First-principles data

Calculations on amorphous Ru50Zr50 with one added Si atom (initial guess: largest voids, structure relaxed, mean across sites) with RPBE on r2SCAN geometries (remark: not checked against measurements; a learned potential made the glass; some hops don't start from their lowest state) yield a solution energy at the easiest hop's saddle (against bulk Si) of -0.13 eV. Calculations on the reaction PH2C(CH3)3(g) → PHC(CH3)3* + H* (dissociative adsorption) at the two atoms of one dimer (bare Ge and bare Ge) on clean Ge(001)-(2×1) (surface cell area 2.56 nm²) with r2SCAN+rVV10 yield a P-Ge distance at the transition state (a bond that the reaction forms) of 2.34 Å, a H-Ge distance at the transition state (a bond that the reaction forms) of 1.91 Å, a P-H distance at the transition state (a bond that the reaction breaks) of 1.66 Å and a lower bound on the transition state's imaginary frequency of 779 cm-1. With r2SCAN on r2SCAN+rVV10 geometries, we obtain for a Cl atom (bonded to Ge; accepting an H bond from O; one of 3 alike) of intact adsorbed GeCl4 on hydroxylated monoclinic HfO2(-111) surface (2.3 terminal OH/nm², 2.3 bridging OH/nm²) (surface coverage 0.76 nm⁻²) (remark: at best metastable, as a reacted form is lower) a Bader charge of Cl (ground state) of -0.60 e, a Bader charge of Cl (with the core hole, counting its charge) of 0.06 e, an adsorbate's gain of Bader electrons with the core hole (which overstates the charge transfer) of 0.20 and a range of the initial-state Cl 2p3/2 shifts over the like atoms (highest less lowest) of 0.41 eV. Calculations on NbN [Fm-3m] (under a constant hydrostatic tension of 2 GPa, in tension along [111], other stresses relaxed, stress and strain counted from the hydrostatic state) with r²SCAN (remark: in r2SCAN the structure is unstable, or nearly so, even before it's strained) yield a transverse strain (perpendicular to the load and to [1-10], at 45% tensile strain) of -8.5 %, a transverse strain (perpendicular to the load and to [1-10], at 47.5% tensile strain) of -8.6 %, a transverse strain (perpendicular to the load and to [1-10], at 50% tensile strain) of -8.8 %, a transverse strain (perpendicular to the load and to [1-10], at 52.5% tensile strain) of -8.9 %, a transverse strain (perpendicular to the load and to [1-10], at 55% tensile strain) of -9.0 % and a transverse strain (perpendicular to the load and to [1-10], at 57.5% tensile strain) of -9.0 %. With r2SCAN ΔSCF on r2SCAN+rVV10 geometries, we obtain for a C atom (bonded to H and 2 C, and to Ru of the surface; C-C 1.44 to 1.48 Å, C-surface Ru 2.17 Å; one of 2 alike) of intact adsorbed Mo(C6H6)2 on bare (0001)-oriented ruthenium surface (surface coverage 0.99 nm⁻²) (remark: its lab check passed, but had no case like this; partly dissociated, with a bond stretched by over 18%; at best metastable, as a reacted form is lower) a core-level C 1s binding energy (from the Fermi level, calibrated to one measured line) of 283.81 eV. Calculations on an O atom (bonded to 1 In and 2 Zn at 1.94 to 2.09 Å) in amorphous In-Ga-Zn-O (In:Ga:Zn = 1:1:2) (pristine, quenched model 7) with HSE06 on r2SCAN geometries (remark: such values missed their lab check; a learned potential made the glass; the sign means little, as η is near 1) yield a quadrupole coupling C_Q of ¹⁷O of 4.52 MHz. With r²SCAN, we obtain for the tin oxide SnO2 [P4_2/mnm] (rutile-type, [110] uniaxial tension, all other stress components relaxed) a Young's modulus (at small strain) of 360 GPa. With rev-vdW-DF2, we obtain for CH2CCH(CH2)O* → CH2CH(O)CCH* + H* on Ir(100) (remark: this method missed its lab check) an activation barrier from the adsorbed reactant of 0.35 eV. With HSE06-D3(BJ)//r2SCAN+rVV10, we obtain for the reaction N-H* + Ti(OEt)4 → N-Ti(OEt)3* + EtOH (first ligand exchange) on NH2/NH-terminated β-Si3N4(0001) (6.0 and 6.0 nm⁻², respectively) (1.50 nm² surface cell) a theoretical gap of the thin slab with its surface states (before the step) of 4.14 eV, a highest occupied level of the slab (before the step, relative to vacuum) of -4.87 eV, a lowest unoccupied level of the slab (before the step, relative to vacuum) of -0.73 eV, a theoretical gap of the thin slab with its surface states (at the transition state) of 3.62 eV, a theoretical gap of the thin slab with its surface states (after the step, with any gaseous product gone) of 3.82 eV and a highest occupied level of the slab (after the step, with any gaseous product gone, relative to vacuum) of -4.67 eV. With r²SCAN, we obtain for an O atom (bonded to 4 Zn; 2.69 Å from the defect) at an O vacancy with one H 2.1 Å away (charge -1; as H on metal; the missing O was bonded to 1 Ga and 2 Zn; the metals nearest to the vacant site are Ga at 1.4 Å, Zn at 1.7 Å, Zn at 1.7 Å, Zn at 2.9 Å and Ga at 3.2 Å) in amorphous Ga-Zn-O with Ga:Zn = 1:5 (remark: not checked against measurements; a learned potential made the glass; metals trap two of the electrons, and in HSE06 such forms are almost never as stable as charge +1; without the cell's charged background, about 0.2 eV higher per unit of positive charge; with the core hole its sign may differ) an initial-state O 1s binding-energy shift (relative to its element's mean in the defect-free film) of -0.29 eV and an initial-state O 1s binding-energy shift (relative to the same atom without the defect) of -0.17 eV. Calculations on gaseous AsH(NEtMe)2 (name: bis(ethylmethylamino)arsine) with PBE0-D3(BJ)//ωB97X-D3(BJ) (remark: not checked against measurements) yield a vertical ionization energy of 7.39 eV and an adiabatic ionization energy of 7.07 eV. Calculations on gaseous MoF5(SMe) (name: pentafluoro(methanethiolato)molybdenum) with binary-encounter-Bethe (BEB) theory on G0W0 levels//ωB97X-D3(BJ) (remark: not checked against measurements) yield a total electron-impact ionization cross section at 100 eV of 16.3 Å², a total electron-impact ionization cross section at 200 eV of 14.2 Å², a total electron-impact ionization cross section at 500 eV of 9.06 Å² and a total electron-impact ionization cross section at 1000 eV of 5.68 Å².